Crystal; Space group; Case; Method; Remark; Result
CoNi3In12; Amm2; -; PBEsol; doubtful: the average over energy may be far from the value at the Fermi level itself, and can even change the other way; electronic DOS in a window of about ±0.4 eV centered on the Fermi energy 0.481 states/eV per atom
Y4Ag3Zn; P4/mmm, No. 123; (110) face, d_slab = 7.5 Å; HISS; doubtful: it includes the strain energy of another functional's geometry; E_surf 1.13 J/m^2
Zr3TiO8; I-42m, No. 121; neutral O vacancy (3-fold site), 24-atom supercell, referenced to the pure elements; r2SCAN; -; formation energy 6.16 eV
Sr4Pb4SiGe3; Pm, No. 6; -; MACE-MPA-0 (machine-learned potential); -; "transverse sound velocity vt of the polycrystalline aggregate 1.270 km/s; elastic-constant Debye temperature TD 137.8 K"
Zr6N5; C2/m, No. 12; C-on-N substitution (site 1 of 3), substitution level 1/15; r2SCAN+D3(BJ)-ATM; doubtful: it includes the strain energy of another functional's geometry; ΔE_sub 1.35 eV
Fe3Pd5; P4/mmm, No. 123; -; PBEsol; -; "electronic DOS in a window of about ±0.4 eV centered on the Fermi energy 0.788 states/eV per atom; degree of spin polarisation around EF -49.82 %; largest single-site spin moment (m_max) 3.063 μB"
Ru2O5; C2/m, No. 12; (001) face, d_slab = 9.7 Å; r2SCAN; -; calculated band gap Eg 0.00 eV
Mg2GeSiN4; Pmn2_1, No. 31; Fe-on-Si substitution, substitution level 1/4; r2SCAN+SOC; -; "calculated widest DOS gap near the Fermi level EF 0.891 eV; calculated ε(lowest unoccupied) − ε(highest occupied) 0.309 eV"
rhombohedral BiAlO3; -; Ir-on-Bi substitution, doped with 25% iridium; HSE06; -; "cell length a 5.283 Å; c 13.38 Å; doped-site bond distance d_avg, averaged over the 6 nearest neighbours 2.122 Å; change in average atomic volume -3.089 %"
YB; Cmcm, No. 63; (100) face, d_slab = 7.0 Å; LDA; -; electronic DOS in a window of about ±0.2 eV centered on the Fermi energy 0.681 states/eV per atom
Cd3O2S; Cc, No. 9; (010) face, d_slab = 5.7 Å; r2SCAN+rVV10; -; calculated Eg^dir 1.613 eV
LaRhNiP2; P4/nmm; (100) surface, 6.1 Å film; HISS; -; electronic DOS in a window of about ±0.2 eV centered on the Fermi energy 0.174 states/eV per atom
GaAl3PSb3; R3m, No. 160; (11-20) face, d_slab = 6.4 Å; r2SCAN; -; electron affinity (EA) 4.86 eV
HfCuZn; P-62m; (10-10) surface, 5.8 Å film; HSE12; -; electronic DOS in a window of about ±0.2 eV centered on the Fermi energy 0.616 states/eV per atom
Mg4NbPd5; P4/mmm; neutral Nb vacancy, 40-atom cell; LDA; -; electronic DOS in a window of about ±0.4 eV centered on the Fermi energy 0.413 states/eV per atom
HfNb2Mo3N6; P312, No. 149; -; PBEsol; -; electronic DOS in a window of about ±0.4 eV centered on the Fermi energy 0.375 states/eV per atom
fluorite-type PtSn2; -; Co-on-Pt substitution, substitution level 1/8; HSE06; doubtful: it includes the strain energy of another functional's geometry; ΔE_sub 1.86 eV
Ni2Au3CuSn6; P-31m, No. 162; (11-20) face, d_slab = 3.6 Å; HSE06; -; calculated band gap Eg 0.00 eV
InGa2As2Sb; Imm2, No. 44; (100) face, d_slab = 4.2 Å; HSE03; -; calculated Eg^dir 1.870 eV
ZrTi4VN6; P1, No. 1; neutral Ti vacancy (site 4 of 4), 36-atom supercell, referenced to the pure elements; mBEEF; doubtful: it includes the strain energy of another functional's geometry; formation energy 2.03 eV
In4SbSe3; I4/mmm, No. 139; (100) face, d_slab = 11.8 Å; PBEsol; -; E_surf 0.30 J/m^2
LiBa2RuO6; Fm-3m; Sr substituting for Ba, 1 in 8; PBEsol; -; "electronic DOS in a window of about ±0.4 eV centered on the Fermi energy 0.525 states/eV per atom; total magnetic moment per cell 0.000 μB; largest single-site spin moment (m_max) 0.000 μB"
CaPd3Au2; R-3m, No. 166; (0001) face, d_slab = 14.0 Å; PET-OMat-S (machine-learned potential); -; E_surf 0.92 J/m^2
Mg3Pb5S7Se; Cm, No. 8; Cl-on-S substitution (site 7 of 7), substitution level 1/21; HSE06; doubtful; "total magnetic moment per cell 0.500 μB; largest single-site spin moment (m_max) 0.017 μB"